the (122) twin boundary in C54 TiSi2, with a the shortest axis and c the longest; r2SCAN; radius of the largest interstitial hole, to the nearest nucleus: 2.18 Å
Σ11 (110)/(-7 -7 12)[1-10] asymmetric tilt grain boundary in bcc W; r2SCAN; radius of the largest interstitial hole, to the nearest nucleus: 2.20 Å